Calculated properties

With PBEsol+D3(BJ), we obtain for tetragonal Sn4S5 (I4/m) a DOS near E_F (about ±0.2 eV) of 0.397 states/eV per atom.

Calculations on LuCo4Ga (F-43m) with mBEEF yield a mean atomic volume of 13 A^3/atom.